When hexagonal Au2Ag3Ba (P6/mmm, no. 191) is calculated with r2SCAN, the ρλ figure of merit along the worst transport axis is 21.2 ×10⁻¹⁶ Ω m².
We ran r2SCAN+rVV10 on monoclinic GaNaRb2I4 (P2/m, no. 10) and found that its formation energy is -1.3 eV per atom.
We ran r2SCAN on Ca3Ir2Si3 (Cmcm) and found that its interband part of Im ε(ω) at a photon energy of 3 eV is 8.2 and its interband part of Im ε(ω) at a photon energy of 5 eV is 5.5.
When monoclinic NiPbNa2F6 (C2/m, no. 12) is calculated with r2SCAN+U, the cell volume per atom is 14 Å³/atom.